Relaxed structures from a DFT study of Co at the coincidence interface of Ir(111) with Ti(0001)

They can include metastable forms and reference structures, such as a clean host or a free molecule. Learned potentials proposed many of the starting structures, and made any amorphous part.

A periodic cell (CoIr96Ti52), relaxed in r2SCAN with the first 29 atoms held:
149
Lattice="10.8748 0 0 -5.4374 9.4178 0 -5.4374 3.1393 22.3239" pbc="T T T"
Ti -0.002 6.284 19.04
Ti -1.006 3.312 19.089
Ti 2.098 4.224 19.104
Ti -5.723 4.814 19.077
Ti -2.835 5.494 19.104
Ti 3.073 6.9 19.089
Ti -4.778 7.693 19.085
Ti -2.073 8.639 19.089
Ti 0.731 9.132 19.104
Ti -7.268 9.715 19.085
Ti -4.272 10.86 19.085
Ti -1.306 11.481 19.077
Ti -9.289 11.973 19.077
Ir 2.733 3.051 21.202
Ir 5.435 3.144 21.175
Ir -2.685 3.217 21.197
Ir 0.084 3.154 21.236
Ir -4.169 5.532 21.202
Ir -1.327 5.504 21.198
Ir 1.336 5.526 21.198
Ir 3.996 5.493 21.197
Ir -2.755 7.774 21.236
Ir -0.015 7.821 21.198
Ir 2.666 7.923 21.236
Ir -1.316 10.141 21.197
Ir 1.43 10.268 21.202
Ir -5.53 7.881 21.323
Ir -4.059 10.115 21.323
Ir -6.73 10.272 21.323
Ir -0.017 1.564 1.173
Ir 2.701 1.58 1.174
Ir 5.46 1.572 1.171
Ir 8.161 1.556 1.173
Ir -1.399 3.92 1.199
Ir 1.32 3.914 1.197
Ir 4.066 3.91 1.171
Ir 6.786 3.947 1.17
Ir -2.71 6.326 1.195
Ir 0.001 6.285 1.232
Ir 2.747 6.252 1.198
Ir 5.453 6.295 1.17
Ir 1.393 8.61 1.196
Ir 4.096 8.628 1.174
Ir -4.076 8.658 1.173
Ir -1.345 8.677 1.197
Ir 1.36 0.796 3.389
Ir 4.085 0.804 3.393
Ir 6.801 0.785 3.396
Ir 9.513 0.782 3.39
Ir -0.014 3.137 3.393
Ir 2.718 3.143 3.395
Ir 5.441 3.143 3.395
Ir 8.145 3.136 3.395
Ir -1.365 5.499 3.404
Ir 1.366 5.489 3.405
Ir 4.094 5.488 3.392
Ir 6.8 5.501 3.392
Ir 2.738 7.839 3.395
Ir -2.711 7.87 3.394
Ir 0.011 7.859 3.407
Ir 5.448 7.851 3.387
Ir 1.363 2.344 5.606
Ir 4.084 2.347 5.614
Ir -1.36 2.364 5.604
Ir 6.804 2.362 5.614
Ir -2.726 4.722 5.609
Ir 0.001 4.71 5.601
Ir 2.724 4.693 5.609
Ir 5.437 4.707 5.611
Ir -4.083 7.072 5.605
Ir -1.357 7.075 5.602
Ir 1.374 7.068 5.602
Ir 4.084 7.063 5.606
Ir -5.431 9.422 5.597
Ir -2.708 9.419 5.603
Ir 0.021 9.427 5.614
Ir 2.736 9.427 5.607
Ir -0.021 1.579 7.809
Ir 2.727 1.557 7.843
Ir 5.454 1.578 7.837
Ir 8.158 1.585 7.835
Ir 1.361 3.893 7.802
Ir 4.087 3.903 7.826
Ir 6.792 3.933 7.831
Ir -1.373 3.951 7.815
Ir 2.716 6.243 7.806
Ir -2.738 6.312 7.803
Ir 0.012 6.283 7.784
Ir 5.427 6.26 7.82
Ir -1.311 8.649 7.812
Ir 1.41 8.642 7.813
Ir 4.097 8.627 7.832
Ir -4.064 8.656 7.829
Ir 1.306 5.43 10.026
Ir -1.379 5.607 9.999
Ir 0.118 7.827 10.037
Ir -0.054 3.147 10.061
Ir 2.721 3.08 10.103
Ir -2.723 3.228 10.113
Ir 4.018 5.436 10.113
Ir -4.118 5.543 10.141
Ir -5.388 7.845 10.08
Ir 2.801 7.784 10.082
Ir -2.687 7.925 10.078
Ir -6.795 10.19 10.14
Ir -4.15 10.2 10.108
Ir -1.286 10.165 10.147
Ir 1.409 10.237 10.12
Ir 5.45 3.134 10.158
Ti -2.428 1.95 12.233
Ti 1.255 3.492 12.213
Ti -1.249 4.723 12.17
Ti 1.902 6.108 12.241
Ti -3.37 7.046 12.235
Ti -0.758 8.039 12.235
Ti 2.138 8.765 12.187
Ti -2.754 10.271 12.165
Co -0.104 1.81 12.266
Ti 3.941 3.724 12.274
Ti -4.137 4.207 12.282
Ti 4.774 6.397 12.266
Ti -5.748 9.01 12.304
Ti 0.155 10.853 12.301
Ti 0.005 6.236 14.424
Ti -3.828 2.615 14.544
Ti -0.877 3.31 14.471
Ti -2.843 5.535 14.494
Ti 3.049 7.133 14.536
Ti -2.178 8.533 14.519
Ti 0.801 9.119 14.514
Ti -7.176 9.906 14.532
Ti -4.292 10.681 14.457
Ti -1.417 11.367 14.498
Ti 2.222 4.279 14.579
Ti 5.108 4.815 14.567
Ti -4.931 7.67 14.614
Ti 0.835 2.969 16.736
Ti 3.783 3.663 16.849
Ti -4.11 4.347 16.84
Ti -1.201 5.041 16.762
Ti 1.672 5.902 16.772
Ti -6.267 6.538 16.832
Ti -3.274 7.191 16.808
Ti -0.477 7.945 16.758
Ti 2.452 8.706 16.805
Ti -5.46 9.441 16.832
Ti -2.606 10.164 16.813
Ti 0.331 10.835 16.816
Ti -7.51 11.563 16.816

A periodic cell (CoIr96Ti52, net moment 1.9 μB), relaxed in r2SCAN with the first 29 atoms held:
149
Lattice="10.8748 0 0 -5.4374 9.4178 0 -5.4374 3.1393 22.3239" pbc="T T T"
Ti -0.002 6.284 19.04
Ti -1.006 3.312 19.089
Ti 2.098 4.224 19.104
Ti -5.723 4.814 19.077
Ti -2.835 5.494 19.104
Ti 3.073 6.9 19.089
Ti -4.778 7.693 19.085
Ti -2.073 8.639 19.089
Ti 0.731 9.132 19.104
Ti -7.268 9.715 19.085
Ti -4.272 10.86 19.085
Ti -1.306 11.481 19.077
Ti -9.289 11.973 19.077
Ir 2.733 3.051 21.202
Ir 5.435 3.144 21.175
Ir -2.685 3.217 21.197
Ir 0.084 3.154 21.236
Ir -4.169 5.532 21.202
Ir -1.327 5.504 21.198
Ir 1.336 5.526 21.198
Ir 3.996 5.493 21.197
Ir -2.755 7.774 21.236
Ir -0.015 7.821 21.198
Ir 2.666 7.923 21.236
Ir -1.316 10.141 21.197
Ir 1.43 10.268 21.202
Ir -5.53 7.881 21.323
Ir -4.059 10.115 21.323
Ir -6.73 10.272 21.323
Ir -0.002 1.574 1.17
Ir 2.717 1.59 1.167
Ir 5.475 1.582 1.167
Ir 8.175 1.566 1.172
Ir -1.387 3.93 1.197
Ir 1.334 3.925 1.194
Ir 4.082 3.92 1.168
Ir 6.801 3.956 1.168
Ir -2.695 6.336 1.196
Ir 0.016 6.294 1.229
Ir 2.763 6.262 1.194
Ir 5.469 6.306 1.168
Ir 1.408 8.62 1.194
Ir 4.113 8.637 1.172
Ir -4.06 8.669 1.17
Ir -1.328 8.688 1.193
Ir 1.383 0.813 3.379
Ir 4.107 0.817 3.387
Ir 6.825 0.8 3.394
Ir 9.539 0.799 3.383
Ir 0.008 3.154 3.39
Ir 2.742 3.157 3.388
Ir 5.464 3.158 3.394
Ir 8.167 3.152 3.394
Ir -1.342 5.516 3.402
Ir 1.389 5.504 3.4
Ir 4.119 5.503 3.386
Ir 6.827 5.517 3.393
Ir -2.684 7.887 3.393
Ir 0.033 7.875 3.398
Ir 2.76 7.854 3.391
Ir 5.475 7.869 3.382
Ir -1.328 2.385 5.601
Ir 1.393 2.368 5.595
Ir 4.112 2.368 5.607
Ir 6.831 2.385 5.613
Ir -2.696 4.746 5.607
Ir 0.029 4.733 5.596
Ir 2.753 4.711 5.598
Ir 5.469 4.729 5.609
Ir -4.038 7.096 5.6
Ir -1.325 7.104 5.599
Ir 1.413 7.086 5.593
Ir 4.127 7.085 5.587
Ir -5.396 9.446 5.591
Ir -2.68 9.447 5.601
Ir 0.05 9.449 5.607
Ir 2.766 9.448 5.597
Ir 0.026 1.603 7.812
Ir 2.77 1.602 7.834
Ir 5.496 1.598 7.84
Ir 8.201 1.615 7.818
Ir 1.383 3.938 7.809
Ir 4.12 3.926 7.822
Ir -1.341 3.987 7.802
Ir 6.835 3.959 7.828
Ir -2.667 6.33 7.838
Ir 0.061 6.318 7.763
Ir 2.776 6.26 7.787
Ir 5.502 6.312 7.794
Ir -4.016 8.681 7.823
Ir -1.28 8.684 7.817
Ir 1.44 8.664 7.811
Ir 4.142 8.65 7.802
Co 1.341 5.464 9.838
Ir -0.036 3.171 10.044
Ir 4.174 5.471 10.002
Ir -1.257 5.603 10.038
Ir 2.837 7.787 9.989
Ir 0.133 7.882 10.001
Ir 2.718 3.162 10.146
Ir 5.486 3.151 10.124
Ir -2.683 3.258 10.134
Ir -4.032 5.586 10.148
Ir -5.368 7.902 10.12
Ir -2.639 7.949 10.092
Ir -6.726 10.203 10.11
Ir -4.065 10.249 10.106
Ir 1.488 10.242 10.12
Ir -1.258 10.229 10.175
Ti 2.627 5.472 11.915
Ti 2.177 8.578 12.134
Ti -2.226 1.927 12.226
Ti 0.888 2.984 12.214
Ti -4.229 4.182 12.242
Ir 0.495 6.317 12.206
Ti -0.895 8.312 12.234
Ti 3.909 3.371 12.339
Ti -1.484 4.7 12.275
Ti 4.864 6.629 12.306
Ti -3.402 7.093 12.269
Ti -5.515 9.425 12.295
Ti -2.756 10.227 12.278
Ti 0.328 10.82 12.292
Ti 2.849 6.92 14.438
Ti 7.011 2.609 14.513
Ti -0.986 3.19 14.533
Ti 1.957 4.065 14.483
Ti 4.94 4.818 14.518
Ti -3.102 5.501 14.539
Ti 0.762 9.078 14.491
Ti -7.279 9.716 14.502
Ti -0.179 6.218 14.573
Ti -5.043 7.768 14.604
Ti -2.278 8.47 14.575
Ti -4.335 10.678 14.564
Ti -1.332 11.212 14.578
Ti 1.689 5.8 16.742
Ti 0.793 2.991 16.804
Ti 3.701 3.656 16.811
Ti -4.204 4.303 16.842
Ti -1.334 4.973 16.777
Ti -6.297 6.544 16.81
Ti -3.316 7.163 16.821
Ti -0.513 7.996 16.788
Ti 2.403 8.603 16.789
Ti -2.637 10.143 16.841
Ti 0.354 10.795 16.834
Ti -7.571 11.49 16.826
Ti -5.49 9.433 16.868

A slab (CoIr95Ti52, net moment 16.5 μB), relaxed in r2SCAN with the first 29 atoms held:
148
Lattice="10.8748 0 0 -5.4374 9.4178 0 0 0 33.02" pbc="T T F"
Ti -0.003 6.283 13.247
Ti 9.043 0.296 13.292
Ti 1.164 1.442 13.292
Ti 4.13 2.063 13.284
Ti 7.022 2.554 13.284
Ti -1.007 3.311 13.296
Ti 2.098 4.223 13.311
Ti 5.151 4.813 13.284
Ti -2.836 5.494 13.311
Ti 3.072 6.899 13.296
Ti 6.096 7.692 13.292
Ti -2.074 8.638 13.296
Ti 0.731 9.131 13.311
Ir 4.12 0.722 15.404
Ir 6.867 0.849 15.409
Ir 2.732 3.05 15.409
Ir 5.435 3.143 15.382
Ir 0.083 3.153 15.443
Ir 8.189 3.216 15.404
Ir -1.328 5.503 15.405
Ir 1.335 5.525 15.405
Ir 3.995 5.492 15.404
Ir 6.705 5.531 15.409
Ir -2.756 7.773 15.443
Ir -0.016 7.82 15.405
Ir 2.665 7.922 15.443
Ir 1.378 0.697 15.53
Ir 9.582 0.853 15.53
Ir 5.344 7.88 15.53
Ti 10.87 0.003 6.511
Ti 2.902 0.746 6.529
Ti 5.836 1.452 6.532
Ti 8.774 2.148 6.53
Ti 0.824 2.9 6.497
Ti 3.768 3.638 6.531
Ti 6.696 4.336 6.531
Ti -1.259 5.066 6.499
Ti 1.675 5.803 6.499
Ti 4.623 6.532 6.531
Ti -3.347 7.255 6.497
Ti -0.43 7.976 6.5
Ti 2.51 8.69 6.497
Ti -0.005 6.281 8.648
Ti 9.204 0.444 8.68
Ti 1.211 1.226 8.679
Ti 4.165 1.937 8.685
Ti 7.11 2.647 8.686
Ti -0.855 3.384 8.66
Ti 2.063 4.101 8.656
Ti 5.024 4.84 8.685
Ti -2.926 5.582 8.656
Ti 2.929 6.994 8.66
Ti 5.884 7.756 8.68
Ti -2.089 8.466 8.659
Ti 0.851 9.161 8.656
Ti 2.871 0.748 11.037
Ti 5.81 1.42 11.047
Ti 8.789 2.122 11.038
Ti 0.836 2.974 11.012
Ti 3.754 3.677 11.046
Ti 6.737 4.331 11.047
Ti -1.244 5.04 10.996
Ti 1.692 5.828 10.996
Ti 4.64 6.559 11.038
Ti -3.288 7.209 11.012
Ti -0.459 7.978 10.996
Ti 2.44 8.663 11.013
Ti 10.871 0.003 11.075
Ir 5.451 0.015 17.703
Ir 8.162 0.046 17.725
Ir 1.389 2.331 17.725
Ir 4.089 2.346 17.713
Ir -1.349 2.4 17.726
Ir 6.798 2.377 17.713
Ir 0.018 4.713 17.7
Ir 2.718 4.694 17.704
Ir 5.416 4.708 17.713
Ir 8.136 4.722 17.704
Ir -1.373 7.051 17.7
Ir 1.348 7.086 17.7
Ir 4.035 7.059 17.727
Ir 6.755 7.054 17.725
Ir -2.692 9.391 17.726
Ir -0.002 0.004 17.761
Ir 0.002 1.574 19.938
Ir 2.73 1.559 19.924
Ir 5.445 1.572 19.92
Ir 8.161 1.592 19.924
Ir -1.359 3.942 19.922
Ir 1.358 3.92 19.922
Ir 4.071 3.921 19.919
Ir 6.792 3.937 19.92
Ir -2.727 6.287 19.922
Ir -0.001 6.283 19.92
Ir 2.704 6.278 19.922
Ir 5.417 6.28 19.925
Ir -4.081 8.634 19.938
Ir -1.349 8.629 19.922
Ir 1.366 8.641 19.922
Ir 4.075 8.641 19.938
Ir 4.078 0.788 22.144
Ir 6.797 0.789 22.145
Ir 2.716 3.142 22.145
Ir 5.436 3.143 22.14
Ir 8.154 3.145 22.145
Ir -1.36 5.498 22.148
Ir 1.357 5.498 22.148
Ir 4.076 5.497 22.145
Ir 6.795 5.499 22.145
Ir -0.002 7.852 22.148
Ir 1.356 0.786 22.16
Ir 9.517 0.788 22.161
Ir -0.001 3.136 22.153
Ir -2.727 7.855 22.153
Ir 2.723 7.856 22.153
Ir 5.435 7.855 22.161
Ir 4.078 2.358 24.348
Ir 6.795 2.36 24.347
Ir 5.434 4.712 24.348
Co -0.002 0.005 24.357
Ir 2.708 0.005 24.355
Ir 5.438 0.003 24.351
Ir 8.166 0.006 24.355
Ir 1.354 2.348 24.356
Ir -1.356 2.351 24.355
Ir -2.721 4.715 24.351
Ir -0.002 4.71 24.359
Ir 2.716 4.712 24.35
Ir -1.363 7.069 24.359
Ir 1.36 7.068 24.358
Ir 4.081 7.075 24.355
Ir 6.787 7.077 24.356
Ir -0.001 1.547 26.491
Ir 2.712 1.57 26.515
Ir 5.439 1.572 26.52
Ir 8.162 1.57 26.516
Ir -1.364 3.927 26.522
Ir 1.357 3.926 26.523
Ir 4.075 3.927 26.52
Ir 6.796 3.93 26.52
Ir -2.722 6.285 26.523
Ir -0.002 6.283 26.526
Ir 2.72 6.279 26.523
Ir 5.435 6.289 26.515
Ir -1.359 8.64 26.522
Ir 1.361 8.638 26.524
Ir 4.099 8.649 26.491
Ir -4.102 8.65 26.491

A slab (CoIr95Ti52, net moment 16.5 μB), relaxed in r2SCAN with the first 29 atoms held:
148
Lattice="10.8748 0 0 -5.4374 9.4178 0 0 0 33.02" pbc="T T F"
Ti -0.003 6.283 13.247
Ti 9.043 0.296 13.292
Ti 1.164 1.442 13.292
Ti 4.13 2.063 13.284
Ti 7.022 2.554 13.284
Ti -1.007 3.311 13.296
Ti 2.098 4.223 13.311
Ti 5.151 4.813 13.284
Ti -2.836 5.494 13.311
Ti 3.072 6.899 13.296
Ti 6.096 7.692 13.292
Ti -2.074 8.638 13.296
Ti 0.731 9.131 13.311
Ir 4.12 0.722 15.404
Ir 6.867 0.849 15.409
Ir 2.732 3.05 15.409
Ir 5.435 3.143 15.382
Ir 0.083 3.153 15.443
Ir 8.189 3.216 15.404
Ir -1.328 5.503 15.405
Ir 1.335 5.525 15.405
Ir 3.995 5.492 15.404
Ir 6.705 5.531 15.409
Ir -2.756 7.773 15.443
Ir -0.016 7.82 15.405
Ir 2.665 7.922 15.443
Ir 1.378 0.697 15.53
Ir 9.582 0.853 15.53
Ir 5.344 7.88 15.53
Ti -0.003 0.006 6.511
Ti 2.903 0.749 6.53
Ti 5.838 1.455 6.531
Ti 8.776 2.151 6.53
Ti 0.826 2.903 6.497
Ti 3.769 3.641 6.531
Ti 6.698 4.34 6.531
Ti -1.257 5.069 6.499
Ti 1.677 5.806 6.499
Ti 4.625 6.535 6.53
Ti -3.346 7.257 6.497
Ti -0.429 7.978 6.5
Ti 2.512 8.693 6.497
Ti -0.003 6.283 8.648
Ti 9.205 0.447 8.68
Ti 1.213 1.228 8.68
Ti 4.167 1.94 8.685
Ti 7.111 2.65 8.686
Ti -0.853 3.386 8.659
Ti 2.063 4.103 8.656
Ti 5.025 4.843 8.685
Ti -2.924 5.585 8.656
Ti 2.931 6.996 8.659
Ti 5.885 7.758 8.68
Ti -2.088 8.469 8.66
Ti 0.852 9.164 8.656
Ti 2.873 0.749 11.038
Ti 5.811 1.422 11.047
Ti 8.79 2.123 11.037
Ti 0.837 2.975 11.012
Ti 3.755 3.678 11.047
Ti 6.737 4.332 11.047
Ti -1.243 5.042 10.996
Ti 1.693 5.83 10.996
Ti 4.64 6.56 11.038
Ti -3.287 7.21 11.013
Ti -0.459 7.979 10.996
Ti 2.442 8.664 11.012
Ti -0.003 0.005 11.075
Ir 5.45 0.016 17.705
Ir 8.161 0.046 17.727
Ir 1.389 2.33 17.726
Ir 4.093 2.348 17.707
Ir -1.351 2.398 17.729
Ir 6.794 2.378 17.718
Ir 0.017 4.712 17.701
Ir 2.719 4.692 17.703
Ir 5.416 4.703 17.708
Ir 8.134 4.719 17.704
Ir -1.373 7.05 17.699
Ir 1.347 7.085 17.701
Ir 4.035 7.058 17.727
Ir 6.753 7.053 17.726
Ir -2.693 9.391 17.728
Ir -0.002 0.003 17.758
Ir 0.003 1.576 19.934
Ir 2.727 1.558 19.924
Ir 5.442 1.57 19.927
Ir 8.162 1.589 19.932
Ir -1.36 3.943 19.922
Ir 1.357 3.92 19.922
Ir 4.069 3.92 19.919
Ir 6.791 3.938 19.927
Ir -2.727 6.287 19.922
Ir -0.003 6.282 19.919
Ir 2.702 6.275 19.922
Ir 5.416 6.28 19.925
Ir -4.079 8.63 19.939
Ir -1.35 8.626 19.921
Ir 1.363 8.638 19.922
Ir 4.072 8.637 19.934
Ir 4.084 0.79 22.136
Ir 9.505 0.793 22.142
Ir 2.715 3.139 22.146
Ir 5.431 3.143 22.147
Ir -1.363 5.497 22.15
Ir 4.076 5.495 22.146
Ir 6.794 5.49 22.137
Ir -0.005 7.85 22.15
Ir 1.359 0.785 22.153
Ir 6.794 0.784 22.153
Ir -0.003 3.143 22.151
Ir 8.154 3.145 22.153
Ir 1.356 5.497 22.151
Ir -2.721 7.849 22.153
Ir 2.715 7.849 22.151
Ir 5.434 7.849 22.154
Ir 5.429 0.004 24.355
Ir 8.158 0.006 24.354
Ir 1.357 2.345 24.361
Ir 4.075 2.348 24.352
Ir 6.793 2.358 24.363
Ir 9.513 2.352 24.353
Ir -0.005 4.712 24.359
Ir 2.717 4.707 24.356
Ir 5.438 4.714 24.352
Ir 8.145 4.718 24.354
Ir -4.082 7.082 24.376
Ir -1.37 7.07 24.363
Ir 1.356 7.066 24.359
Ir 4.083 7.07 24.361
Ir -5.426 9.412 24.375
Ir -2.734 9.41 24.374
Ir -0.003 1.585 26.52
Ir 2.715 1.581 26.521
Ir 5.426 1.566 26.526
Ir 8.164 1.566 26.526
Ir -1.365 3.927 26.529
Ir 1.354 3.92 26.529
Ir 4.075 3.924 26.527
Ir 6.793 3.939 26.526
Ir -2.712 6.276 26.522
Ir -0.006 6.282 26.53
Ir 2.722 6.281 26.529
Ir 5.424 6.276 26.52
Co -4.08 8.635 26.515
Ir -1.351 8.631 26.521
Ir 1.359 8.635 26.53
Ir 4.064 8.628 26.521

A slab (CoIr96Ti52, net moment 10.2 μB), relaxed in r2SCAN with the first 29 atoms held:
149
Lattice="10.8748 0 0 -5.4374 9.4178 0 0 0 33.02" pbc="T T F"
Ti -0.003 6.283 13.247
Ti 9.043 0.296 13.292
Ti 1.164 1.442 13.292
Ti 4.13 2.063 13.284
Ti 7.022 2.554 13.284
Ti -1.007 3.311 13.296
Ti 2.098 4.223 13.311
Ti 5.151 4.813 13.284
Ti -2.836 5.494 13.311
Ti 3.072 6.899 13.296
Ti 6.096 7.692 13.292
Ti -2.074 8.638 13.296
Ti 0.731 9.131 13.311
Ir 4.12 0.722 15.404
Ir 6.867 0.849 15.409
Ir 2.732 3.05 15.409
Ir 5.435 3.143 15.382
Ir 0.083 3.153 15.443
Ir 8.189 3.216 15.404
Ir -1.328 5.503 15.405
Ir 1.335 5.525 15.405
Ir 3.995 5.492 15.404
Ir 6.705 5.531 15.409
Ir -2.756 7.773 15.443
Ir -0.016 7.82 15.405
Ir 2.665 7.922 15.443
Ir 1.378 0.697 15.53
Ir 9.582 0.853 15.53
Ir 5.344 7.88 15.53
Co 5.295 3.772 5.024
Ti 4.683 6.307 6.425
Ti 2.934 0.78 6.49
Ti 5.799 1.593 6.453
Ti 8.714 2.154 6.502
Ti 0.746 2.858 6.522
Ti -1.196 5.08 6.517
Ti 1.66 5.834 6.47
Ti -3.339 7.274 6.474
Ti -0.463 8.001 6.495
Ti 2.562 8.701 6.525
Ti 5.438 9.381 6.526
Ti 3.751 3.641 6.68
Ti 6.712 4.338 6.699
Ti 0.035 6.328 8.648
Ti 3.001 6.951 8.613
Ti 5.83 7.676 8.636
Ti -2.139 8.495 8.648
Ti 0.838 9.184 8.609
Ti 9.246 0.501 8.689
Ti 1.28 1.215 8.671
Ti 4.185 1.87 8.736
Ti 7.111 2.557 8.748
Ti -0.94 3.374 8.661
Ti 1.945 4.13 8.675
Ti -2.849 5.661 8.69
Ti 5.013 4.88 8.836
Ti 5.812 1.406 11.048
Ti 0.815 2.967 11.008
Ti 3.721 3.656 11.029
Ti 6.777 4.321 11.03
Ti -1.219 5.049 10.995
Ti 1.713 5.842 10.993
Ti 4.621 6.603 11.043
Ti -3.305 7.209 11.009
Ti -0.469 7.991 10.987
Ti 2.425 8.658 10.989
Ti 2.868 0.741 11.053
Ti 8.8 2.116 11.053
Ti -5.423 9.41 11.073
Ir 5.451 0.017 17.704
Ir 8.162 0.047 17.727
Ir 1.389 2.331 17.728
Ir 4.093 2.348 17.707
Ir -1.35 2.399 17.729
Ir 6.795 2.379 17.708
Ir 0.018 4.713 17.701
Ir 2.72 4.693 17.704
Ir 5.417 4.704 17.708
Ir 8.135 4.72 17.704
Ir -1.373 7.05 17.701
Ir 1.348 7.086 17.701
Ir 4.036 7.058 17.729
Ir 6.754 7.054 17.727
Ir -2.692 9.392 17.729
Ir -0.002 0.004 17.76
Ir 0.003 1.578 19.936
Ir 2.73 1.56 19.926
Ir 5.445 1.572 19.921
Ir 8.161 1.591 19.927
Ir -1.359 3.943 19.923
Ir 1.359 3.922 19.923
Ir 4.071 3.921 19.92
Ir 6.792 3.937 19.921
Ir -2.726 6.286 19.924
Ir -0.001 6.283 19.921
Ir 2.703 6.276 19.923
Ir 5.418 6.28 19.927
Ir -4.077 8.632 19.936
Ir -1.347 8.628 19.923
Ir 1.365 8.64 19.924
Ir 4.071 8.639 19.936
Ir 4.079 0.789 22.147
Ir 6.796 0.789 22.147
Ir 2.717 3.143 22.148
Ir 5.436 3.143 22.142
Ir 8.153 3.146 22.147
Ir 4.076 5.495 22.147
Ir 6.795 5.498 22.147
Ir 1.361 0.788 22.151
Ir 9.513 0.791 22.152
Ir -0.002 3.147 22.151
Ir -1.36 5.498 22.151
Ir 1.357 5.498 22.151
Ir 5.435 7.85 22.152
Ir -2.716 7.85 22.152
Ir -0.001 7.851 22.151
Ir 2.714 7.85 22.152
Ir -0.001 0.005 24.358
Ir 2.72 0.003 24.358
Ir 5.438 0.004 24.359
Ir 8.154 0.005 24.359
Ir -1.361 2.361 24.358
Ir 1.359 2.358 24.359
Ir 4.078 2.357 24.357
Ir 6.795 2.36 24.357
Ir -2.721 4.715 24.359
Ir -0.002 4.714 24.361
Ir 2.717 4.711 24.359
Ir 5.434 4.712 24.357
Ir -4.08 7.067 24.359
Ir -1.359 7.067 24.361
Ir 1.358 7.066 24.361
Ir 4.075 7.066 24.358
Ir 0 1.574 26.53
Ir 2.718 1.573 26.529
Ir 5.439 1.574 26.529
Ir 8.157 1.574 26.529
Ir -1.362 3.929 26.531
Ir 1.357 3.927 26.531
Ir 4.077 3.926 26.529
Ir 6.795 3.929 26.529
Ir -2.72 6.285 26.532
Ir -0.001 6.283 26.532
Ir 2.719 6.28 26.531
Ir 5.436 6.283 26.529
Ir -4.079 8.637 26.529
Ir -1.359 8.639 26.531
Ir 1.361 8.636 26.532
Ir 4.078 8.636 26.53
